DFT results

Q: What does r²SCAN+rVV10 give for the (11-20) surface of GaAl4Sb5 [R3m]?
A: The surface energy γ is 0.75 J/m^2.

Q: What does the study of a defect (r²SCAN, against HSE06's band edges) give for a tin-on-tellurium substitution in Ag<sub>2</sub>CdSiTeS<sub>3</sub> [#8]?
A: The mid-gap defect formation energy in the most favourable chemical-potential limit is 1.76 eV.